Simulation summary

When the etch step *AlF2 + HF(g) → *AlF2-F + H (on 1 O) (HF splitting its H-F bond) on amorphous Al₂O₃ with 7.2 × 10¹⁴ F atoms/cm² (Al site, starting bond distances to F/F/O/O = 1.65/1.72/1.79/1.82 Å, 1.11 nm² cell) is calculated with r²SCAN+rVV10 (remark: one patch of a glass that a learned potential made; one site of one small amorphous model; the surface is metastable, as it has a lower form), the Al-F distance at the transition state (a bond that the reaction forms) is 1.92 Å, the scissile F–H bond length in the transition structure is 1.07 Å and the TS imag. freq. (lower limit) is 295 cm-1.